europous iodide (EuI2) (Pnma), (100)-oriented surface, 12.1 Å slab by DFT-r2SCAN → net spin moment 2.33 μB per atom